Calculated properties

At the SevenNet-l3i5 (machine-learned potential) level, Ca2TiNbO6 (space group P4/mmm) shows an atomic volume of 12.6 Å³ per atom.